- SnHfSr₂O₆ in #83: MACE-MPA-0 (machine-learned potential) (remark: without LO-TO splitting) highest Γ-point phonon frequency 722 1/cm
- Bi₂Pt₂ZrSr in #160: DFT-PBE DOS within ~0.2 eV of EF 0.187 states/eV per atom, Hill shear modulus 30.99 GPa, Young's modulus E in the Hill approximation 79.69 GPa, elastic tensor component C11 126.8 GPa, elastic tensor component C12 57.23 GPa, elastic tensor component C13 41.64 GPa